## C_O near the a-HfO2/a-In3GaZn2O8 interface, 0.5 Å into the amorphous In3GaZn2O8 from interface 1
r²SCAN results
remark: one site in one model; one charge is only metastable; the glass itself may hold the carrier; the same calculation in HSE06 missed its lab check
trap energy E_T − E_V for the -1/-2 transition, with respect to the a-In3GaZn2O8 valence band: 2.03 eV